Calculated properties

With HSE, we obtain for Tl12Rb2Te7 (#147) a theoretical band gap of 1.16 eV.
With r²SCAN, we obtain for Fe2Co3Si (P-3m1) a theoretical band gap of 0.00 eV.